Simulation summary

Compound & System & Theory & Remark & Change in entropy from reactants to products at 298 K and 1 bar [J/(mol K)] & ΔZPE_rxn [kJ mol⁻¹] \\
\hline
gas-phase reaction Hf(N(CH3)2)4 + cyclo[NHSiH2NHSiH2] → Hf(NHSiH2NHSiH2N(CH3)2)(N(CH3)2)3 & second reactant: a molecular model of a silazane ring of two Si; surface modeled: silicon nitride & ωB97X-D3(BJ) & the new group bends back onto the metal, which a surface may not allow; a structure keeps a stray imaginary mode; the bond is only partly broken in the product & -207.8 & 13.6 \\
gas-phase protolysis Ru(EtCp)(dmpd) + N2H4 → Ru(NH2NH)(dmpd) + EtCpH & EtCpH: 1-ethylcyclopentadiene, dmpd: 2,4-dimethylpentadienyl & ωB97X-D3(BJ) & - & 32.0 & -4.3 \\
gas-phase ligand exchange Ru(Me-amd)2(CO)2 + AlH3 → RuH(Me-amd)(CO)2 + AlH2(Me-amd) & Me-amd: N,N'-dimethylacetamidinate & ωB97X-D3(BJ) (ωB97X-V for some structures) & - & 39.9 & 8.5 \\
gas-phase oxidative addition Ru(C2H5)Cp(CO) + NH3 → RuH(C2H5)(NH2)Cp(CO) & - & ωB97X-D3(BJ) & - & -150.9 & 7.2 \\
gas-phase abstraction from SiHCl₃ by atomic hydrogen to form SiHCl₂ and HCl & - & ωB97X-D3(BJ) & - & 54.8 & 9.7 \\
metathesis reaction Ir(CH₂CHCH₂)(CO)₃ + AlH₃ → IrH(CO)₃ + AlH₂(CH₂CHCH₂) in the gas phase & - & ωB97X-D3(BJ) & - & 44.4 & 2.0 \\
gas-phase oxidative addition Mo(CH2CHCH2)Cp(CO) + SiH4 → MoH(CH2CHCH2)(SiH3)Cp(CO) & - & ωB97X-D3(BJ) & the bond is only partly broken in the product & -165.4 & 14.7 \\
gas-phase abstraction Ru(EtCp)(dmpd) + OH → Ru(cyclo[C(CH2CH2)CHCHCHCH])(dmpd) + H2O & dmpd: 2,4-dimethylpentadienyl & ωB97X-D3(BJ) & - & 1.2 & -0.7 \\
the gas-phase abstraction RhCl(PF3)2 + H → Rh(PF3)2 + HCl & - & ωB97X-D3(BJ) & - & 48.4 & 11.0 \\
gas-phase reaction SiCl(CH3)3 + Si(OH)(OSiH3)3 → Si(OH)(CH3)3 + SiCl(OSiH3)3 & second reactant: a molecular model of a lone silanol; surface modeled: silica & ωB97X-D3(BJ) & - & 13.6 & -1.6 \\
gas-phase reaction Hf(CH3O)(MeCp)2(CH3) + B(OH)(OSiH3)2 → Hf(OB(OSiH3)2)(CH3O)(MeCp)(CH3) + MeCpH & second reactant: a molecular model of boron's hydroxyl; surface modeled: silica; MeCpH: 1-methylcyclopentadiene & ωB97X-D3(BJ) & - & 12.8 & -7.2 \\
the gas-phase abstraction Ni(dmap)2 + H → Ni(CH3N(CH2)CH2CH(CH3)O)(dmap) + H2 & dmap: 1-dimethylamino-2-propoxide & ωB97X-D3(BJ) (ωB97X-V for some structures) & spin-contaminated & 43.5 & -13.5 \\
bimolecular oxidative-addition reaction between Pt(CH₃)₂(g) and SiH₄(g) producing PtH(SiH₃)(CH₃)₂(g) & - & ωB97X-D3(BJ) & a species has a lower, rearranged form; the bond is only partly broken in the product & -128.9 & 8.2 \\
gas-phase abstraction from WO₂Cl₂ by atomic hydrogen to form WO₂Cl and HCl & - & ωB97X-D3(BJ) & - & 56.8 & 11.9 \\
gas-phase abstraction from BCl₃ by atomic hydrogen to form BCl₂ and HCl & - & ωB97X-D3(BJ) & - & 53.0 & 9.4 \\
gas-phase reaction MoO2Br2 + SiCl(OSiH3)3 → MoO(OSi(OSiH3)3)Br2Cl & second reactant: a molecular model of a chloride; surface modeled: silica & ωB97X-D3(BJ) & the new group bends back onto the metal, which a surface may not allow & -224.6 & 7.0 \\
gas-phase reaction HfCpCl3 + Si(OSiH3)3 → HfCpCl2 + SiCl(OSiH3)3 & second reactant: a molecular model of an E′ centre, which is a threefold Si with an unpaired electron; surface modeled: silica & ωB97X-D3(BJ) & - & -6.0 & 2.4 \\
the gas-phase insertion CrO2Cl2 + SiH2 → CrO2(SiH2Cl)Cl & - & ωB97X-D3(BJ) & a species has a lower, rearranged form & -135.5 & 14.9 \\
the gas-phase ligand exchange Pt(CH2CHCH2)2 + Zn(C2H5)2 → Pt(CH2CHCH2)(C2H5) + Zn(CH2CHCH2)(C2H5) & - & ωB97X-D3(BJ) & - & 25.3 & -5.3 \\
gas-phase reaction CH3CH2SH + cyclo[OSiH2OSiH2OSiH2] → CH3CH2SSiH2OSiH2OSiH2OH & second reactant: a molecular model of a siloxane ring of three Si; surface modeled: silica & ωB97X-D3(BJ) & - & -149.3 & 7.9 \\
metathesis reaction MoOCl₃ + AlH₃ → MoH(O)Cl₂ + AlH₂Cl in the gas phase & - & ωB97X-D3(BJ) & - & 12.5 & 5.1 \\
the gas-phase ligand exchange Ru(acac)2(CO)2 + SiH2Cl2 → Ru(acac)Cl(CO)2 + SiH2ClOC(CH3)(CHC(CH3)(O)) & acac: acetylacetonate & ωB97X-D3(BJ) & - & 38.0 & -0.3 \\
conversion of CuCl(g) and CH₃(g) into Cu(g) and CH₃Cl(g) via abstraction & - & ωB97X-D3(BJ) & - & -32.6 & 19.6 \\
homogeneous gas-phase protolytic reaction between Zn(C₂H₅)₂ and HI producing Zn(C₂H₅)I and C₂H₆ & - & ωB97X-D3(BJ) & - & -4.8 & 15.5 \\